EuSn2 (space group P-3m1) by HSE (remark: doubtful: it relaxed to a cell whose proportions differ from the given one's by over 8%) -> calculated electronic band gap 0.00 eV
HfZrN (hafnium zirconium nitride) (space group Pmn2₁, no. 31) by HSE -> calculated electronic band gap 0.00 eV
rock-salt YN (space group Fm-3m), +1.5% uniaxial strain along [001] by GGA-PBEsol (remark: doubtful: the gap is so narrow that the bands may be crossed or inverted) -> calculated electronic band gap 0.05 eV; vs observed: unstrained YN (Fm-3m): band gap 1.5 eV
SrO₂ (strontium dioxide) (space group Cmcm, no. 63), uniaxial ε_[001] = +2.25%, ε⊥ = 0 by evGW@r²SCAN -> calculated electronic band gap 6.39 eV
YGa₃N₄ (yttrium gallium nitride) (space group R3m, no. 160) by r²SCAN -> calculated electronic band gap 1.80 eV
GeSc₂Te₄ (space group C2/m, no. 12) by HSE -> calculated electronic band gap 0.70 eV
pyrochlore Lu₂O₇V₂ (space group Fd3̄m, no. 227), [110] axis strained uniaxially by +1.2% by HSE (remark: doubtful) -> calculated electronic band gap 2.04 eV
A-type lanthanum sesquioxide, [112̄0] axis strained uniaxially by +1.5% by optB88-vdW -> calculated electronic band gap 3.82 eV; vs observed: unstrained La2O3 (P-3m1): band gap 6.0 eV
ordered Sc₀.₅Al₀.₂₅Ga₀.₂₅N (space group C2/m, no. 12), (001) plane strained biaxially by -1.2% by BLYP -> calculated electronic band gap 1.31 eV
CaMg₂Cd₂ intermetallic (space group I4/mmm, no. 139) by HSE -> calculated electronic band gap 0.00 eV
Sn₂Pb₃Se₆ (tin lead selenide) (space group C2, no. 5) by HSE03 -> calculated electronic band gap 0.46 eV
ordered Mg₀.₂Zn₀.₈Te (space group I4̄m2, no. 119) by SCAN -> calculated electronic band gap 1.72 eV